First-principles data

Compound; Symmetry; System; Method; Remark; Result
amorphous phase of Si2N2O; -; reaction Si-O + HCl → Si-Cl + H-O of one molecule with one Si-O bond, single typical site: bond length 1.6 Å, Si under attack with 3 O and 1 N neighbors, departing O with 2 Si neighbors and a bond angle of 145°; transition-state theory on r²SCAN+rVV10; "not checked against measurements; a learned potential made the glass; other bonds change too; the attacked bond doesn't fully break; no tunnelling or back reaction"; log10 of the prefactor in s⁻¹ (including the zero-point term, 900 °C) 12.9
amorphous InGaZnO4 with a low mass density of 5.53 g cm⁻³; -; O atom (neighbours Ga at 1.81 Å (which has 4 O), Ga at 1.83 Å (4 O), In at 2.18 Å (6 O)), defect-free, melt-quenched sample 5; r²SCAN ΔSCF; "not checked against measurements; a learned potential made the glass"; core-level O 1s binding-energy shift (relative to its element's mean in the defect-free film) -0.14 eV
2×1 reconstruction of Si(100) with one OH and one H coadsorbed on each dimer and OH at the same end of every dimer in a row; -; (dimethylamino)trimethylsilane adsorbed, 1.18 nm² supercell, gas pressure 10 Pa; transition-state theory on r²SCAN+rVV10; not checked against measurements; log10 of the equilibrium fractional coverage by the intact molecule, ignoring reactions (250 °C) -6.6
a-Si3N4 with an areal density of 4.3 per nm² for NH2 and 4.3 per nm² for NH; -; "reaction Si(OH)(OtBu)3 → C12H27O4Si* + H* (by O-H scission, opening one of the surface's Si-N bonds; Si(OH)(OtBu)3 = tris(tert-butoxy)(hydroxy)silane), 1.16 nm² surface unit cell"; optB88-vdW//r²SCAN+rVV10; "r2SCAN+rVV10 missed its lab check on barriers; a lower path may exist; crowded by its periodic images; its edge-sharing tetrahedra may be unusually reactive; one patch of a glass that a learned potential made; the slab has a lower form"; "activation barrier (from the adsorbed state) 0.82 eV; transition-state energy (relative to the separated reactants) -0.87 eV"
clean tungsten (110) surface; -; "reaction Si(nPr)Cl3 → SiC3H7Cl* + Cl* + Cl* (in which further bonds part too; Si(nPr)Cl3 = trichloro(propyl)silane), 1.13 nm² supercell, gas pressure 10 Pa"; transition-state theory on rev-vdW-DF2//r²SCAN+rVV10; "this method missed its lab check on sticking probabilities; a lower path may exist; other bonds change too"; "log10 of the net rate per site in s⁻¹, ignoring competing reactions (150 °C) 3.6; log10 of the net rate per site in s⁻¹, ignoring competing reactions (250 °C) 2.8; log10 of the net rate per site in s⁻¹, ignoring competing reactions (350 °C) 2.2; log10 of the net rate per site in s⁻¹, ignoring competing reactions (450 °C) 1.8"
Cd3Lu; Cmcm; structure optimized with r2SCAN, axes chosen so that b > a > c; LAK + Boltzmann transport with a constant relaxation time; "the same calculation in r2SCAN missed its lab check on Hall coefficients for a constant mean free path; the mean Hall coefficient's sign depends on the scattering that is assumed"; "ordinary weak-field Hall coefficient at 295 K (negative if electron-like) (field along a) -1.10 ×10⁻¹⁰ m³/C; ordinary weak-field Hall coefficient at 295 K (negative if electron-like) (field along b) -0.423 ×10⁻¹⁰ m³/C; ordinary weak-field Hall coefficient at 295 K (negative if electron-like) (field along c) -0.267 ×10⁻¹⁰ m³/C; ordinary weak-field Hall coefficient at 295 K (negative if electron-like) (averaged over directions) -0.595 ×10⁻¹⁰ m³/C"
fluorite-type NiSi2; -; -; RPBE; not checked against measurements; "electron-phonon coupling constant λ 0.292; transport electron-phonon coupling constant λ_tr 0.339; logarithmic average phonon energy ω_log 18.2 meV"
RuHfSb; F-43m; after r2SCAN structural relaxation; LAK; -; product ρλ of resistivity and mean free path (constant mean free path) 10.6 ×10⁻¹⁶ Ω m²
a free-standing (001) film of 6 cation layers cut from anatase (I41/amd) TiO2; -; 2×2 cell, with 1 × (O replaced by 2 F) on each face per 57 Å² cell; r²SCAN on r²SCAN+rVV10 geometries; not checked against measurements; "surface energy (mean of both faces, relative to the crystal and free HF and H2O at 0 K) 0.54 J/m2; energy change from the bare film (per O replaced by 2 F, taking up HF and giving off H2O, negative if favorable) -2.281 eV; magnitude of the difference between its faces' vacuum levels 0.00 eV"
gaseous BMeBr; -; name: bromo(methyl)boron; ωB97X-D3(BJ); -; "B-C distance 1.551 Å; B-Br distance 1.892 Å; Br-B-C angle 125 degrees"
EtSH adsorbed on α-cristobalite SiO2(101) with 4.9 single silanols per nm²; -; coverage 0.61 per nm², intact; rev-vdW-DF2//r²SCAN+rVV10; the same calculation in r2SCAN+rVV10 missed its lab check; adsorption energy (negative if bound) -0.58 eV
amorphous indium gallium zinc oxide with an atomic ratio of In:Ga:Zn = 5:1:6; -; "O atom (neighbours Zn at 2.00 Å (which has 3 O), In at 2.09 Å (5 O), Zn at 2.17 Å (5 O), Zn at 2.19 Å (4 O); 2.9 Å from the defect) at an O vacancy (charge 0; the missing O was bonded to 2 In and 2 Zn; nearest metals In at 1.6 Å, Zn at 1.8 Å, Zn at 2.1 Å, In at 2.3 Å and Ga at 3.7 Å), broadening of 1 eV, energy axis shifted so the ZnO peak matches experiment"; r²SCAN with a full core hole; "such values missed their lab check; a learned potential made the glass"; peak energy of the O K-edge absorption (5th of 5 peaks) 546.3 eV
amorphous-phase HfF4; -; reaction Hf(CH3)4* → Hf vacancy + Hf(CH3)4(g) at a top Hf atom (originally bonded to 6 F), surface unit cell of 1.39 nm²; RPBE//r²SCAN+rVV10; "not checked against measurements; one site of one small amorphous model"; desorption energy of the etch product -0.59 eV
clean α-Al2O3(0001); -; reaction Al* + 3 CF3COOH(g) → Al vacancy holding 3 H + Al(CF3COO)3(g) at a top Al atom (originally bonded to 3 O), surface unit cell of 1.37 nm²; r²SCAN+rVV10; this method missed its lab check on which materials etch; overall reaction energy per atom removed -2.09 eV
second transition state in the aqueous cleavage of the P-O bond of PO(OH)2-OPO(OH)2 (a cluster model of phosphosilicate glass) by HF; -; "3 further explicit waters, etchant at 1 mol/L, associative path; at this point: H transfer"; B3LYP-D4/C-PCM; -; "P-O distance (bond to the leaving group) 1.779 Å; magnitude of the imaginary frequency 827 cm-1"
Cu-for-Mo substitution in a freestanding 2H-phase MoSe2 monolayer; -; -; rev-vdW-DF2; "a lower bound, as the guest's own compounds aren't counted; not checked against measurements"; "formation energy when neutral (Mo-rich, with Cu from fcc Cu) 4.94 eV; formation energy when neutral (Se-rich, with Cu from fcc Cu) 3.09 eV"
Zn-doped antipolar orthorhombic Pbca ZrO2 with 6.25% Zn on the cation sites and 3.12% charge-compensating O vacancies on the O sites; -; cell and ions relaxed to zero stress, single Zr30Zn2O62 SQS cell; r²SCAN+rVV10; -; "effective coordination number of Zn 5.1; mean bond length of Zn 2.094 Å; effective coordination number of Zr 6.7; mean bond length of Zr 2.142 Å; effective coordination number of O 3.4; mean bond length of O 2.139 Å"
MgCp2 adsorbed on amorphous HfO2 with 6.7 OH per nm²; -; undissociated, 0.84 molecules/nm²; r²SCAN+rVV10; "partly dissociated, with a bond stretched by over 18%; one small patch, and a learned potential made the glass"; "net Bader charge on the adsorbate 0.12 e; vacuum level shift on adsorption 0.95 eV"
amorphous In-Ga-Zn oxide (In:Ga:Zn = 10:1:1); -; In atom (bonded to 6 O at 2.06 to 2.43 Å), defect-free, quenched sample 1; LAK on r²SCAN geometries; "such values missed their lab check, which had only other elements; a learned potential made the glass"; quadrupole coupling C_Q of ¹¹⁵In -192 MHz
the gas-phase reaction Si2Cl6 → SiCl2SiCl3 + Cl; -; -; a collision-limit estimate on r²SCAN-D4//PBE0-D3(BJ) with Lindemann falloff; not checked against measurements; log10 of an upper bound on the rate constant in s⁻¹ (300 °C, in 100 Pa of N2) -21.6
polar orthorhombic (Pca21) HfO2 with Sc on 6.25% of the cation sites and compensating vacancies on 1.56% of the O sites; -; (001) film at -3% biaxial strain, one quasi-random Hf30Sc2O63 cell, uniform polarization reversal with the polar and spacer layers swapping roles; DFT-LDA; "the same calculation in r2SCAN+rVV10 missed its lab check; real films switch at far lower fields"; "intrinsic coercive field from the path's steepest slope (forward) 14.6 MV/cm; intrinsic coercive field from the path's steepest slope (backward) 13.7 MV/cm"
substitutional B at a site 5.4 Å below the Cu(100) surface; -; -; RPBE on rescaled rev-vdW-DF2 geometries; the same calculation in rev-vdW-DF2 missed its lab check on pure metals; substitution energy (B taken from gaseous BH3 minus 3/2 H2, Cu returned to solid Cu) 1.06 eV
Ni in place of one Ta atom 1.3 Å below the Al-terminated Al3Ta(110) surface; -; -; rev-vdW-DF2; -; "height of Ni above the clean surface's top atoms -1.52 Å; displacement of Ni from the lattice site 0.26 Å; distance from Ni to the nearest Al 2.40 Å; Bader charge of Ni -1.05 e; largest displacement of a host atom 0.13 Å"
amorphous indium gallium zinc oxide with an atomic ratio of In:Ga:Zn = 1:3:2; -; "O atom (bonded to 1 In, 1 Ga and 1 Zn; 1.85 Å from the defect) at interstitial H (charge -1; as a hydroxyl; nearest metals Zn at 2.5 Å, In at 2.7 Å, Ga at 2.8 Å, In at 2.8 Å and In at 3.0 Å)"; HSE06 on r²SCAN geometries; "such values missed their lab check; a learned potential made the glass; metals trap two of the electrons, and in HSE06 such forms are almost never as stable as charge +1; includes a lasting rearrangement of the glass"; quadrupole coupling C_Q of ¹⁷O 3.63 MHz
amorphous InZnO_x (In/Zn = 1/1); -; "O atom (bonded to 3 In; 3.63 Å from the defect) at an O vacancy holding one H (charge +1; as H on metal; the missing O was bonded to 4 In; nearest metals In at 2.1 Å, In at 2.1 Å, In at 2.4 Å, In at 2.5 Å and In at 3.6 Å)"; LAK on r²SCAN geometries; "such values missed their lab check; a learned potential made the glass"; quadrupole coupling C_Q of ¹⁷O 4.91 MHz
0.25 ML O(fcc)/Ir(111)-(2×2); -; "surface Ir atom (bonded to 2 H and 9 Ir; 1.1 Å below the adsorbate-free surface's top heavy atom) beside reacted H2 (split into 2 × H (on Ir)), surface coverage 0.98 nm⁻²"; PBEsol ΔSCF on r²SCAN+rVV10 geometries; other products may be lower; "core-level Ir 4f7/2 binding energy (from the Fermi level, calibrated to one measured line) 60.48 eV; core-level Ir 4f7/2 binding-energy shift (relative to the substrate's own line) -0.33 eV"
AlN, layered hexagonal, buckling suppressed by constraint, cation-site dopants Zn (25%) and Hf (25%); -; cell and ions relaxed to zero stress, single Al24Zn12Hf12N48 SQS cell; DFT (PBEsol); not checked against measurements; energy relative to the wurtzite phase 89.6 meV per formula unit
clean ruthenium (0001) surface; -; "reaction C6H17N2Si* + H2O → SiMe2(NMe2)2 + OH* at a full inhibitor layer of bis(dimethylamino)dimethylsilane (bound by SiMe2(NMe2)2 → SiC6H17N2* + ½ H2; 1.9 per nm²), 1.57 nm² surface unit cell"; r²SCAN+rVV10; "this method missed its lab check on layers' densities and losses; the reference surface relaxed to a lower form"; "activation barrier (from the adsorbed state) 0.84 eV; transition-state energy (relative to the separated reactants) 0.38 eV; reaction energy (from the separated reactants to the adsorbed products) -0.20 eV; reaction energy (from the separated reactants to the separated products) 0.78 eV; desorption energy of the gaseous product 0.98 eV"
4H-SiC; P63mc; phosphorus-nitrogen pair (P_C–N_i), minimum-energy configuration at every charge state; DFT (r2SCAN); not checked against measurements; "lowest principal value of the elastic dipole (positive if it expands the crystal) (charge 0) 20.4 eV; middle principal value of the elastic dipole (positive if it expands the crystal) (charge 0) 25.2 eV; highest principal value of the elastic dipole (positive if it expands the crystal) (charge 0) 47.3 eV"
In4AsP3; P-43m; interstitial Ru, an ordered alloy; DD-RSH-CAM; "a lower state may be missing; less sure for a partly filled d or f shell; a charge may not be stable; this method missed its lab check"; "transition level above valence band (+2/+1) 0.22 eV; transition level below conduction band (+2/+1) 0.95 eV"
tetragonal rutile SnO2; -; titanium substituting for tin (TiSn), charge +1, spin 1/2, about C2v symmetry, nucleus: Sn with 6 O at 2.05 to 2.09 Å, 4.83 Å from the atom with the most spin, mean of 4 alike; r²SCAN on HSE06 geometries; -; net spin on the atom (in its Voronoi cell) 0.000 electrons
Al3V; I4/mmm; V on Al's site, site of multiplicity 4 and symmetry -4m2, D022 structure; RPBE + dilute-defect thermodynamics with r²SCAN vibrations; not checked against measurements; "log10 of the equilibrium concentration per lattice site at 400 °C (stoichiometric crystal) -10.1; log10 of the equilibrium concentration per lattice site at 400 °C (0.2 at.% excess Al) -17.7; log10 of the equilibrium concentration per lattice site at 400 °C (0.2 at.% excess V) -4.5"